Computed values

r2SCAN gives Zr₄BN₃ (space group Pm-3m) a bulk elastic modulus of 234 GPa.